Calculated properties

| Crystal | Case | Theory | ∠(F–Sn–N)_max [deg] |
|---|---|---|---|
| gaseous SnF4(NHMe2)⁻ | doublet, anion of: (dimethylamine)tetrafluorotin | ωB97X-D3(BJ) | 86 |
| gaseous SnF4(NH3) | name: amminetetrafluorotin | ωB97X-D3(BJ) | 180 |